* (-111) crystal plane of beta-phase ZrF4, as a surface, reaction ZrCl2* + F* + SiCl4(g) → ZrCl3* + SiFCl3(g) at a top Zr atom (originally bonded to 6 F), periodic surface cell, 1.80 nm² in area: r2SCAN+rVV10 (remark: not checked against measurements; a state may be metastable) ΔE_rxn for the ligand-uptake step -0.06 eV
* 4H-SiC(0001), with one H on each top Si atom, after adsorbing 2.0 HCl per nm², removal of one surface atom as SiH3(g), periodic surface cell, 0.98 nm² in area: RPBE//r2SCAN+rVV10 (remark: not checked against measurements; a rebuilt layer, which a real surface needn't reach; an upper bound; on the hexagonally stacked one of this polytype's two terraces) lowest-energy removal cost among the sites examined, any ligands taken off the surface 2.67 eV
* fluorite-type cobalt disilicide, Be_Co: GGA-PBEsol (remark: not checked against measurements) isotropic elastic dipole (positive for lattice expansion) -0.5 eV
* *CHNH → *CH + *NH on the Si-terminated (111) facet of C54-TiSi2: RPBE//rev-vdW-DF2 (remark: not checked against measurements) ΔrE for separately adsorbed species -0.23 eV
* gas-phase formation of SiCl(CH3)3 and SiH2ClCH3 from Si(CH3)4 and SiH2Cl2 via ligand exchange: transition-state theory with Eckart tunneling on ωB97M-V//ωB97X-D3(BJ) (remark: not checked against measurements) log10 of the per-collision reaction probability at 100 °C in the high-pressure limit -36.6, log10 of the per-collision reaction probability at 200 °C in the high-pressure limit -30.0, log10 of the per-collision reaction probability at 300 °C in the high-pressure limit -25.8, log10 of the per-collision reaction probability at 400 °C in the high-pressure limit -22.7
* the reaction Rh(EtCp)(CO)2* + H* → Rh(CO)2* + EtCpH* on Rh(111), EtCpH: 1-ethylcyclopentadiene: optB88-vdW//rev-vdW-DF2 (remark: this method puts whole depositions too far uphill) ΔrE for separately adsorbed species -0.03 eV
* the gas-phase reaction SnF2 → SnF + F: a collision-limit estimate on ωB97M-V//PBE0-D3(BJ) (remark: not checked against measurements; spin-orbit coupling is treated only roughly) log10 k∞ (s⁻¹), upper bound, 200 °C -39.6, log10 k∞ (s⁻¹), upper bound, 300 °C -29.9, log10 k∞ (s⁻¹), upper bound, 400 °C -23.1
* a-InGaZnO4 obtained at a quenching rate of 3 K ps⁻¹, O atom (bonded to 2 In and 1 Ga; 3.13 Å from the defect) at an O vacancy (charge 0; the missing O was bonded to 1 Ga and 3 Zn; nearest metals Ga at 1.6 Å, Zn at 1.8 Å, Zn at 1.8 Å, Zn at 3.1 Å and Ga at 3.4 Å): r²SCAN (remark: such values missed their lab check; a learned potential made the glass) ¹⁷O C_Q 3.95 MHz, asymmetry parameter of the nuclear quadrupole interaction 0.47
* gas-phase dissociation GeMeF3 → GeMeF2 + F: B2GP-PLYP-D3(BJ)//ωB97X-D3(BJ) (remark: not checked against measurements) dissociation energy at 0 K 5.53 eV
* 2-atom Mo cluster on θ-TaN(0001) with a full layer of NH in the sites of the next N, lowest-energy structure lying parallel to the surface: GGA-PBEsol (remark: an idealized termination) d_min(Mo-Mo) in the cluster 2.36 angstrom, shortest distance to a surface N atom 1.97 angstrom, net Bader charge of the cluster 1.44 e, cluster net spin magnetic moment from Hirshfeld analysis 1.0 Bohr magnetons, E_adh (vs. isolated cluster at its as-adsorbed geometry, positive if bound) 4.69 eV
* gaseous SiHI2⁺, cation of: diiodosilyl radical: ωB97M-V//ωB97X-D3(BJ) ground-state 2S + 1 value 1
* dissociation of adsorbed AlHF2 into AlF2* and H* on Al-terminated Al3Ta(110): optB88-vdW//rev-vdW-DF2 (remark: the same calculation in rev-vdW-DF2 missed its lab check; the top lies below the separated reactants or products) transition-state energy relative to the adsorbed reactant 0.64 eV, transition-state energy referenced to the vapor-phase reactant -1.46 eV
* O2 on Cp-precovered Ru(0001) (1.3 Cp/nm²), slab area 1.59 × 10⁻¹⁴ cm² per cell: rev-vdW-DF2 (remark: this method missed its lab check on clean surfaces; an adsorbed state may be short-lived; it may split as it lands) surface binding energy of the adsorbate, Eb (negative if bound) -2.37 eV
* gaseous MnI(CO)4⁻, anion of: tetracarbonyliodomanganese: ωB97M-V//ωB97X-D3(BJ) ground-state 2S + 1 value 2
* migration of one CH3CH(CH2)CH3 group from surface-bound Al(CH3CH(CH2)CH3)3Cl to surface-bound TiCl3 to produce Al(CH3CH(CH2)CH3)2Cl* and Ti(CH3CH(CH2)CH3)Cl3* on the Al-terminated Al3Ti(110) slab: harmonic transition-state theory on optB88-vdW//rev-vdW-DF2 (remark: the same calculation in rev-vdW-DF2 missed its lab check on barriers; only an estimate, as no saddle converged) log10 of the site-normalized forward rate constant in s⁻¹ at unit coverages, 200 °C 4.2, log10 of the site-normalized forward rate constant in s⁻¹ at unit coverages, 300 °C 5.5, log10 of the site-normalized forward rate constant in s⁻¹ at unit coverages, 400 °C 6.5, base-10 logarithm of the per-site reverse rate constant in s⁻¹ at 300 °C and unit coverages 2.9
* an O vacancy in amorphous In-Ga-Zn oxide (In:Ga:Zn = 5:1:6), 162-atom sample no. 6: HISS (remark: a learned potential made the glass; not checked against measurements) EC − ε(+2/0) with each charge state at its lowest-energy site 0.09 eV